Computed values

Calculations on a surface Cu atom (bonded to 9 Cu, and to Al of the adsorbate; level with the adsorbate-free surface's top heavy atom; one of 2 alike) beside intact adsorbed AlMe2(OiPr) on bare Cu(111) (coverage 0.67 per nm²) with r²SCAN ΔSCF on r²SCAN+rVV10 geometries (remark: its lab check passed, but had no case like this) yield a Cu 2p3/2 BE (vs. EF, one-point calibration to experiment) of 932.73 eV, a copper 2p3/2 core-electron binding energy shift (ΔCEBE) from the same level in the substrate of -0.07 eV, a Cu 2p3/2 BE shift from the substrate line (initial-state part only) of -0.15 eV and a relaxation contribution to the Cu 2p3/2 chemical shift with respect to the substrate peak of 0.08 eV.